Simulation summary

PBEsol+D3 gives ordered RbSn$_{0.5}$Ge$_{0.5}$I$_3$ [P4/mmm] a volume per atom of 42.4 Å³ per atom.